| Crystal | Symmetry | Case | Method | net spin magnetic moment per cell [Bohr magnetons] | Highest spin moment of any atom [Bohr magnetons] |
|---|---|---|---|---|---|
| double perovskite NaCs2SbCl6 | Fm-3m, #225 | neutral Cs vacancy, 30-atom supercell | r2SCAN meta-GGA | 1 | 0.095 |
| MnCaCl6 | - | neutral Ca vacancy in a sheet, 32-atom supercell | DFT (PBEsol) | 14 | 2.779 |